Calculated properties

* wurtzite GaN in P63mc, Ca on Ga's site next to interstitial Be, charge +1, C1 but nearly Cs symmetry, local vibrational mode: the 4th highest of 9 found about its light atoms, in a phonon gap: DFT (r2SCAN) (remark: further local modes may be missing) share of the mode's kinetic energy (on a Ga 2.20 Å from the defect's Be) 0.03, share of the mode's kinetic energy (on an N 1.59 Å from the defect's Be) 0.03